Calculated properties

1. clean (110) surface of Nb, reaction W(CO)6 → W(CO)5* + CO* (dissociative adsorption), 1.23 nm² surface cell: r²SCAN+rVV10 (remark: the saddle covers only a later part of the step; the saddle may be that of another motion) d(W–C) at the TS (bond cleaved) 3.35 Å, lower bound on the TS imaginary frequency 204 cm^-1